With r²SCAN on HSE06 geometries, we obtain for the complex formed by a substitutional aluminum impurity at the silicon site and a nitrogen vacancy in beta-trisilicon tetranitride (charge -1, spin 1/2, on the N site with 3 Si at a mean 1.73 Å, about Cs symmetry, nucleus: N with 3 Si at 1.72 to 1.76 Å, 1.76 Å from the atom with the most spin, mean of 2 alike) a ¹⁴N quadrupole coupling constant e²qQ/h of -2.23 MHz and a net spin within the atom's Voronoi cell of 0.043 electrons.